When the gas-phase abstraction Ni(Me-amd)2 + OH → Ni(CH3NC(CH2)NCH3)(Me-amd) + H2O (Me-amd: N,N'-dimethylacetamidinate) is calculated with PBE0-D3(BJ)//ωB97X-D3(BJ) (remark: the same calculation in ωB97M-V missed its lab check on transition metals' reaction enthalpies), the reaction enthalpy at 298 K is -91.2 kJ/mol.
When the abstraction Rh(EtCp)(CO)2(g) + OH(g) → Rh(cyclo[C(CH2CH2)CHCHCHCH])(CO)2(g) + H2O(g) is calculated with ωB97M-V//ωB97X-D3(BJ) (remark: this method missed its lab check on transition metals' reaction enthalpies), the reaction enthalpy at 298 K is -66.5 kJ/mol, the Gibbs energy of reaction at 100 °C and 1 bar is -72.1 kJ/mol, the Gibbs energy of reaction at 200 °C and 1 bar is -74.0 kJ/mol, the Gibbs energy of reaction at 300 °C and 1 bar is -75.9 kJ/mol and the Gibbs energy of reaction at 400 °C and 1 bar is -77.9 kJ/mol.
We ran PBE0-D3(BJ)//ωB97X-D3(BJ) on the gas-phase protolysis ScCl3 + HBr → ScBrCl2 + HCl (remark: the same calculation in ωB97M-V missed its lab check on transition metals' reaction enthalpies) and found that its reaction enthalpy at 298 K is -1.7 kJ/mol.
We ran CCSD(T)//ωB97X-D3(BJ) on the protonolysis reaction Al(C2H5)(NH2)2(g) + NH3(g) → Al(NH2)3(g) + C2H6(g) and found that its reaction enthalpy at 298 K is -93.1 kJ/mol.
When the reaction in which gaseous GaF3 and Al(N(CH3)2)3 swap ligands to produce gaseous Ga(N(CH3)2)F2 and Al(N(CH3)2)2F is calculated with ωB97M-V//ωB97X-D3(BJ) (remark: not checked against measurements), the reaction enthalpy at 298 K is -81.6 kJ/mol, the Gibbs energy of reaction at 100 °C and 1 bar is -92.2 kJ/mol, the Gibbs energy of reaction at 200 °C and 1 bar is -94.9 kJ/mol, the Gibbs energy of reaction at 300 °C and 1 bar is -97.5 kJ/mol and the Gibbs energy of reaction at 400 °C and 1 bar is -100.1 kJ/mol.
We ran ωB97M-V//ωB97X-D3(BJ) on the gas-phase ligand exchange Nb((CH3)3CN)(N(CH3)2)3 + SiH2I2 → Nb((CH3)3CN)(N(CH3)2)2I + SiH2IN(CH3)2 (remark: not checked against measurements) and found that its reaction enthalpy at 298 K is -95.2 kJ/mol, its Gibbs energy of reaction at 100 °C and 1 bar is -99.6 kJ/mol, its Gibbs energy of reaction at 200 °C and 1 bar is -100.2 kJ/mol, its Gibbs energy of reaction at 300 °C and 1 bar is -100.7 kJ/mol and its Gibbs energy of reaction at 400 °C and 1 bar is -101.1 kJ/mol.
We ran PW6B95-D3(BJ)//ωB97X-D3(BJ) on the protonolysis reaction Ta(CH3)2(OH)Cl2(g) + H2O(g) → Ta(CH3)(OH)2Cl2(g) + CH4(g) (remark: the same calculation in ωB97M-V missed its lab check on transition metals' reaction enthalpies) and found that its reaction enthalpy at 298 K is -148.6 kJ/mol.
When the gas-phase addition Nb((CH3)3CN)(N(CH3)2)3 + SiH2Cl2 → Nb(SiH2ClNC(CH3)3)(N(CH3)2)3Cl is calculated with PBE0-D3(BJ)//ωB97X-D3(BJ) (remark: not checked against measurements), the reaction enthalpy at 298 K is -85.6 kJ/mol.
We ran ωB97M-V//ωB97X-D3(BJ) on BBr3 + TiCl4 → BBr2Cl + TiBrCl3 (gas-phase ligand exchange) (remark: not checked against measurements) and found that its reaction enthalpy at 298 K is -10.8 kJ/mol, its Gibbs energy of reaction at 100 °C and 1 bar is -17.9 kJ/mol, its Gibbs energy of reaction at 200 °C and 1 bar is -19.6 kJ/mol, its Gibbs energy of reaction at 300 °C and 1 bar is -21.3 kJ/mol and its Gibbs energy of reaction at 400 °C and 1 bar is -23.0 kJ/mol.
We ran ωB97M-V//ωB97X-D3(BJ) on the gas-phase oxygen transfer Ir(hfac)(CO)2 + N2O → IrO(hfac)(CO)2 + N2 (hfac: hexafluoroacetylacetonate) (remark: this method missed its lab check on transition metals' reaction enthalpies) and found that its reaction enthalpy at 298 K is 18.2 kJ/mol, its Gibbs energy of reaction at 100 °C and 1 bar is 13.0 kJ/mol, its Gibbs energy of reaction at 200 °C and 1 bar is 11.6 kJ/mol, its Gibbs energy of reaction at 300 °C and 1 bar is 10.1 kJ/mol and its Gibbs energy of reaction at 400 °C and 1 bar is 8.6 kJ/mol.
When the gas-phase oxidative-addition pathway from Pt(CH2CHCH2)2 + SiHCl3 to PtH(CH2CHCH2)2(SiCl3) is calculated with ωB97M-V//ωB97X-D3(BJ) (remark: this method missed its lab check on transition metals' reaction enthalpies), the reaction enthalpy at 298 K is -47.4 kJ/mol, the Gibbs energy of reaction at 100 °C and 1 bar is 15.6 kJ/mol, the Gibbs energy of reaction at 200 °C and 1 bar is 33.3 kJ/mol, the Gibbs energy of reaction at 300 °C and 1 bar is 50.9 kJ/mol and the Gibbs energy of reaction at 400 °C and 1 bar is 68.4 kJ/mol.
We ran CCSD(T)//ωB97X-D3(BJ) on the gas-phase protolysis Ti(N(CH3)2)2Cl2 + CH3OH → Ti(N(CH3)2)(CH3O)Cl2 + HN(CH3)2 (remark: the same calculation in ωB97M-V missed its lab check on transition metals' reaction enthalpies) and found that its reaction enthalpy at 298 K is -48.3 kJ/mol.
We ran PBE0-D3(BJ)//ωB97X-D3(BJ) on the Nb(CH3O)4(HCHO) + NH3 abstraction channel of the gas-phase Nb(CH3O)5 + NH2 reaction (remark: the same calculation in ωB97M-V missed its lab check on transition metals' reaction enthalpies) and found that its reaction enthalpy at 298 K is -65.0 kJ/mol.
We ran r2SCAN-D4//ωB97X-D3(BJ) on the gas-phase protolysis Ti(N(CH3)2)3Cp + HI → Ti(N(CH3)2)2CpI + HN(CH3)2 (remark: the same calculation in ωB97M-V missed its lab check on transition metals' reaction enthalpies) and found that its reaction enthalpy at 298 K is -99.9 kJ/mol.
When the gas-phase reaction of Rh(hfac)(CO)2 with HI to give RhH(hfac)I(CO)2 (hfac: hexafluoroacetylacetonate) is calculated with r2SCAN-D4//ωB97X-D3(BJ) (remark: the same calculation in ωB97M-V missed its lab check on transition metals' reaction enthalpies), the reaction enthalpy at 298 K is -30.9 kJ/mol.
When the gas-phase ligand exchange NiCl2 + SiH2I2 → NiClI + SiH2ClI is calculated with PBE0-D3(BJ)//ωB97X-D3(BJ) (remark: not checked against measurements), the reaction enthalpy at 298 K is -30.5 kJ/mol.